With LAK, we obtain for Ti2SiN (space group R-3m) a near-Fermi-level density of states (DOS, window half-width ≈ 0.2 eV) of 0.670 states/eV per atom and a Fermi-surface average of vF of 4.105 10⁵ m/s.